When the reaction O-WF5* + H2S → O-WF4(SH)* + HF (co-reactant's ligand exchange; following O-H* + WF6 → O-WF5* + HF; the grafted W is bonded to one O of the surface) on SiO₂(101) (α-cristobalite, 4.9 single silanols/nm²) (1.63 nm² cell) is calculated with transition-state theory on HSE06-D3(BJ)//r2SCAN+rVV10 with a ωB97M-V cluster correction (remark: r2SCAN+rVV10 missed its lab check on barriers; a higher saddle may lie on the way), the log10(r/s⁻¹) per free site from the gas at 1 Torr and 100 °C is -11.6, the log10(r/s⁻¹) per free site from the gas at 1 Torr and 200 °C is -9.2, the log10(r/s⁻¹) per free site from the gas at 1 Torr and 300 °C is -7.7, the log10(r/s⁻¹) per free site from the gas at 1 Torr and 400 °C is -6.6, the log10 k for the surface reaction of the adsorbed reactant (k in s⁻¹, 100 °C) is -6.6 and the log10 k for the surface reaction of the adsorbed reactant (k in s⁻¹, 200 °C) is -3.3.

When the etch step (*Ge)Si(OH)3 + H2O(g) → *GeH + Si(OH)4(g) (H2O breaking the last Si-Ge back bond) on H-Ge(111) surface with each top Ge atom singly terminated (1.25 nm² cell) is calculated with transition-state theory on rev-vdW-DF2//r2SCAN+rVV10 (remark: r2SCAN+rVV10 missed its lab check on barriers), the log10(r/s⁻¹) for barrier crossing per vacant site from the gas at 1 Torr and 25 °C is -10.4, the log10(r/s⁻¹) for barrier crossing per vacant site from the gas at 1 Torr and 250 °C is -5.1, the log10(r/s⁻¹) for barrier crossing per vacant site from the gas at 1 Torr and 600 °C is -2.2, the log₁₀ of the surface reaction rate constant k (s⁻¹) from the adsorbed state at 25 °C is -6.8, the log₁₀ of the surface reaction rate constant k (s⁻¹) from the adsorbed state at 250 °C is 1.3 and the log₁₀ of the surface reaction rate constant k (s⁻¹) from the adsorbed state at 600 °C is 5.6.

We ran transition-state theory on HSE06-D3(BJ)//r2SCAN+rVV10 on the reaction N-Si(SiCl3)(NH2)2* + NH3 → N-Si(NH2)3* + SiHCl3 (co-reactant's ligand exchange; following N-H* + Si2Cl6 → N-Si(SiCl3)Cl2* + HCl and then N-Si(SiCl3)Cl2* + NH3 → N-Si(SiCl3)Cl(NH2)* + HCl and then N-Si(SiCl3)Cl(NH2)* + NH3 → N-Si(SiCl3)(NH2)2* + HCl; the grafted Si is bonded to one NH of the surface; SiCl3 = trichlorosilyl) on β-Si3N4(0001) with 6.0 NH2 and 6.0 NH per nm² (1.50 nm² cell) (remark: r2SCAN+rVV10 missed its lab check on barriers) and found that its log10(r/s⁻¹) per free site from the gas at 1 Torr and 100 °C is -3.6, its log10(r/s⁻¹) per free site from the gas at 1 Torr and 200 °C is -2.6, its log10(r/s⁻¹) per free site from the gas at 1 Torr and 300 °C is -1.9, its log10(r/s⁻¹) per free site from the gas at 1 Torr and 400 °C is -1.4, its log10 k for the surface reaction of the adsorbed reactant (k in s⁻¹, 100 °C) is 1.1 and its log10 k for the surface reaction of the adsorbed reactant (k in s⁻¹, 200 °C) is 3.2.

We ran transition-state theory on r2SCAN+rVV10 on the reaction GeCl4(g) → GeCl3* + Cl* (dissociative adsorption) at the two atoms of the upper terrace's last dimer (bare Si and bare Si) on H-covered Si(001)-(2×1) with rebonded SB step edges, apart from the reacting sites (4.73 nm² cell) (remark: this method missed its lab check on barriers) and found that its log10(rate/s⁻¹) per free site from the gas at 1 Torr, 400 °C is 2.3, its log10(rate/s⁻¹) per free site from the gas at 1 Torr, 600 °C is 2.2, its log10(rate/s⁻¹) per free site from the gas at 1 Torr, 800 °C is 2.2, its log10(rate/s⁻¹) per free site from the gas at 1 Torr, 1000 °C is 2.2, its log10 k (s⁻¹) for barrier crossing from the adsorbed state, 400 °C is 10.8 and its log10 k (s⁻¹) for barrier crossing from the adsorbed state, 600 °C is 11.1.

When the etch step (*Ge)2(*SiH)Ge• + CH3Cl(g) → (*Ge)2(*SiH)GeCl + CH3(g) (the dangling bond taking Cl from CH3Cl) on Si₀.₅Ge₀.₅(100)(2×1) with two H per dimer (one on each atom) (1.22 nm² cell) is calculated with transition-state theory on HSE06-D3(BJ)//r2SCAN+rVV10 with a CCSD(T) cluster correction (remark: this method missed its lab check on barriers; one random arrangement of the alloy; semilocal DFT tends to lower or remove radicals' barriers), the log10(r/s⁻¹) for barrier crossing per vacant site from the gas at 1 Torr and 25 °C is -5.0, the log10(r/s⁻¹) for barrier crossing per vacant site from the gas at 1 Torr and 250 °C is -1.2, the log10(r/s⁻¹) for barrier crossing per vacant site from the gas at 1 Torr and 600 °C is 1.1, the log₁₀ of the surface reaction rate constant k (s⁻¹) from the adsorbed state at 25 °C is 0.4, the log₁₀ of the surface reaction rate constant k (s⁻¹) from the adsorbed state at 250 °C is 5.8 and the log₁₀ of the surface reaction rate constant k (s⁻¹) from the adsorbed state at 600 °C is 8.7.